When the Si-terminated fluorite NiSi2(111) / C11b WSi2(110) junction (listed bottom to top, 4:3 surface-cell match, strain ≤ 1.6%, close-packed rows parallel) is calculated with r²SCAN + Landauer transport (remark: this method missed its lab check on sharp joins of pure metals; an idealized interface; sensitive to the cell, as the crystal has few channels), the resistance–area product (RA) is 6.39 fΩ m², the average reflection probability for electrons incident from the lower NiSi2 is 83.5 %, the mean R for electrons entering the interface from the upper WSi2 is 32.7 % and the Landauer conductance per unit area is 0.09093 ×10¹⁵ S/m². We ran LAK + Landauer transport on the interface between bcc Mo(110) and fcc Cu(111) containing 7.8 fluorine atoms per square nanometer (written bottom/top, 11:14 surface unit cells matched, mismatch strain up to 1.7%, each crystal twisted by 4° from the previous one (close-packed rows)) (remark: the same calculation in r2SCAN missed its lab check on sharp joins of pure metals; an idealized interface) and found that its resistance–area product (RA) is 2.05 fΩ m², its mean electron reflection probability for incidence from the lower Mo is 69.2 %, its mean electron reflectivity seen from the upper Cu is 69.6 % and its Landauer conductance per unit area is 0.3388 ×10¹⁵ S/m². When the Si-terminated fluorite NiSi2(111) / about 10 Å of melt-quenched TiN / Si-terminated fluorite NiSi2(111) junction (mean of 3 small samples, listed from the bottom up, close-packed rows parallel, the two leads twinned) is calculated with r²SCAN + Landauer transport (remark: this method missed its lab check on sharp joins of pure metals; a learned potential made the glass), the resistance–area product (RA) is 7.60 fΩ m². When hcp Zr (30-31)[1-210] symmetric tilt boundary is calculated with LAK + Landauer transport (remark: the same calculation in r2SCAN missed its lab check; a lower structure may exist; may depend on the cell's size), the resistance–area product (RA) is 2.17 fΩ m², the average electron reflection coefficient is 50.4 % and the Landauer conductance per unit area is 0.2325 ×10¹⁵ S/m². When the Σ9 (110) twist grain boundary in bcc W is calculated with r²SCAN + Landauer transport (remark: this method missed its lab check), the resistance–area product (RA) is 1.92 fΩ m², the average electron reflection coefficient is 60.6 % and the Landauer conductance per unit area is 0.3163 ×10¹⁵ S/m². We ran LDA + Landauer transport on the Σ5 (201) twin boundary in B20 CoSi (remark: the same calculation in r2SCAN missed its lab check on pure metals' clean boundaries; sensitive to the cell, as the crystal has few channels; its magnetic state is unsure) and found that its resistance–area product (RA) is 35.0 fΩ m², its average electron reflection coefficient is 73.2 % and its Landauer conductance per unit area is 0.02095 ×10¹⁵ S/m². We ran PBEsol + Landauer transport on the Si-terminated fluorite CoSi2(111) homojunction at an interfacial H coverage of 8.2 atoms nm⁻² (lower layer first, close-packed directions parallel, aligned electrodes) (remark: the same calculation in r2SCAN missed its lab check on sharp joins of pure metals; an idealized interface) and found that its resistance–area product (RA) is 2.33 fΩ m², its average electron reflection coefficient is 66.1 % and its Landauer conductance per unit area is 0.2835 ×10¹⁵ S/m². We ran r²SCAN + Landauer transport on the (20-21) twin boundary in WC-type WC (remark: this method missed its lab check on pure metals' clean boundaries) and found that its resistance–area product (RA) is 10.5 fΩ m², its average electron reflection coefficient is 74.1 % and its Landauer conductance per unit area is 0.07091 ×10¹⁵ S/m². We ran PBEsol + Landauer transport on the (201) twin interface in C54-phase TiSi2 (in the a<b<c setting) (remark: the same calculation in r2SCAN missed its lab check on pure metals' clean boundaries) and found that its resistance–area product (RA) is 2.31 fΩ m², its average electron reflection coefficient is 60.4 % and its Landauer conductance per unit area is 0.2618 ×10¹⁵ S/m². We ran PBEsol + Landauer transport on the Σ3 (22-1)/(001) [1-10] asymmetric tilt grain boundary in iridium, fcc phase (remark: the same calculation in r2SCAN missed its lab check) and found that its resistance–area product (RA) is 0.477 fΩ m², its mean electron reflectance with the (22-1) grain as the incident side is 48.1 %, its mean electron reflectance with the (001) grain as the incident side is 49.8 % and its Landauer conductance per unit area is 1.026 ×10¹⁵ S/m². When the CsCl-type NiAl(110) / one sheet of h-BN / CsCl-type NiAl(110) junction (listed from the bottom up, matched at 9:20:9 surface cells, strained by up to 1.6%, each crystal's close-packed rows turned from the last one's by 14° then 14°, taking the sheet's zigzag rows) is calculated with r²SCAN + Landauer transport (remark: this method missed its lab check on sharp joins of pure metals; an idealized interface; a lower structure may exist), the resistance–area product (RA) is 32.5 fΩ m², the average electron reflection coefficient is 97.1 % and the Landauer conductance per unit area is 0.02983 ×10¹⁵ S/m². When the bcc Mo(110) / 4 atomic planes of hcp Ti(0001) / bcc Mo(110) junction (listed from the bottom up, matched at 15:14:15 surface cells, strained by up to 0.9%, close-packed rows parallel) is calculated with PBEsol + Landauer transport (remark: the same calculation in r2SCAN missed its lab check on sharp joins of pure metals; an idealized interface), the resistance–area product (RA) is 2.24 fΩ m², the average electron reflection coefficient is 72.8 % and the Landauer conductance per unit area is 0.3255 ×10¹⁵ S/m². When bcc-Mo ATGB Σ3 (44-5)/(-2-27) (tilt axis [1-10]) is calculated with LAK + Landauer transport (remark: the same calculation in r2SCAN missed its lab check), the resistance–area product (RA) is 0.719 fΩ m², the mean electron reflectance with the (44-5) grain as the incident side is 45.2 %, the mean electron reflectance with the (-2-27) grain as the incident side is 46.2 % and the Landauer conductance per unit area is 0.6355 ×10¹⁵ S/m². When the D513 Ni2Al3(11-20) / 3 O atoms per nm² / D513 Ni2Al3(11-20) junction (lower layer first, close-packed rows parallel) is calculated with r²SCAN + Landauer transport (remark: this method missed its lab check on sharp joins of pure metals; an idealized interface), the resistance–area product (RA) is 0.841 fΩ m², the average electron reflection coefficient is 32.2 % and the Landauer conductance per unit area is 0.3828 ×10¹⁵ S/m². We ran r²SCAN + Landauer transport on the (31-44) twin-matrix interface in HCP rhenium (remark: this method missed its lab check) and found that its resistance–area product (RA) is 1.30 fΩ m², its average electron reflection coefficient is 61.3 % and its Landauer conductance per unit area is 0.4727 ×10¹⁵ S/m². When the (211) twin boundary in θ-CuAl2 is calculated with PBEsol + Landauer transport (remark: the same calculation in r2SCAN missed its lab check on pure metals' clean boundaries; may include another fault beside the boundary), the resistance–area product (RA) is 0.869 fΩ m², the average electron reflection coefficient is 46.2 % and the Landauer conductance per unit area is 0.5316 ×10¹⁵ S/m². When the asymmetric 92° grain boundary (1 1 1)/(-1 5 -4) in C49 ZrSi2 is calculated with r²SCAN + Landauer transport (remark: this method missed its lab check on pure metals' clean boundaries; a lower structure may exist), the resistance–area product (RA) is 4.56 fΩ m², the mean electron reflectance with the (1 1 1) grain as the incident side is 59.7 %, the mean electron reflectance with the (-1 5 -4) grain as the incident side is 62.9 % and the Landauer conductance per unit area is 0.1345 ×10¹⁵ S/m². When the Σ51 (1 1 10)[1-10] symmetric tilt grain boundary in bcc Ta is calculated with PBEsol + Landauer transport (remark: the same calculation in r2SCAN missed its lab check), the resistance–area product (RA) is 0.544 fΩ m², the average electron reflection coefficient is 49.7 % and the Landauer conductance per unit area is 0.9128 ×10¹⁵ S/m². We ran PBEsol + Landauer transport on the Ti-terminated rock-salt TiN(111) / CsCl-type RuAl(110) junction (written bottom/top, 10:6 surface unit cells matched, mismatch strain up to 1.2%, each crystal twisted by 19° from the previous one (close-packed rows)) (remark: the same calculation in r2SCAN missed its lab check on sharp joins of pure metals; an idealized interface) and found that its resistance–area product (RA) is 1.52 fΩ m², its average reflection probability for electrons incident from the lower TiN is 66.5 %, its mean R for electrons entering the interface from the upper RuAl is 67.7 % and its Landauer conductance per unit area is 0.4409 ×10¹⁵ S/m². When the Σ11 (332)[1-10] symmetric tilt grain boundary in fcc Rh is calculated with PBEsol + Landauer transport (remark: the same calculation in r2SCAN missed its lab check), the resistance–area product (RA) is 0.329 fΩ m², the average electron reflection coefficient is 42.2 % and the Landauer conductance per unit area is 1.283 ×10¹⁵ S/m². When hcp Os (30-34)[1-210] symmetric tilt boundary is calculated with r²SCAN + Landauer transport (remark: this method missed its lab check; may not be converged), the resistance–area product (RA) is 0.615 fΩ m², the average electron reflection coefficient is 46.1 % and the Landauer conductance per unit area is 0.7497 ×10¹⁵ S/m². We ran PBEsol + Landauer transport on the CsCl-type NiAl(110) / about 5 Å of melt-quenched TaN / CsCl-type NiAl(110) junction (the lowest in energy of 3 small samples, listed from the bottom up, close-packed rows parallel) (remark: the same calculation in r2SCAN missed its lab check on sharp joins of pure metals; a learned potential made the glass; the film has reacted with the leads) and found that its resistance–area product (RA) is 2.54 fΩ m², its average electron reflection coefficient is 72.7 % and its Landauer conductance per unit area is 0.2860 ×10¹⁵ S/m². When the Σ21 (541)[-111] symmetric tilt grain boundary in CsCl-type IrAl is calculated with PBEsol + Landauer transport (remark: the same calculation in r2SCAN missed its lab check on pure metals' clean boundaries; may not be converged), the resistance–area product (RA) is 8.16 fΩ m², the average electron reflection coefficient is 72.7 % and the Landauer conductance per unit area is 0.08904 ×10¹⁵ S/m². We ran LAK + Landauer transport on the Σ55 (756)[11-2] symmetric tilt grain boundary in fcc Cu (remark: the same calculation in r2SCAN missed its lab check) and found that its resistance–area product (RA) is 0.177 fΩ m², its average electron reflection coefficient is 16.5 % and its Landauer conductance per unit area is 0.9318 ×10¹⁵ S/m².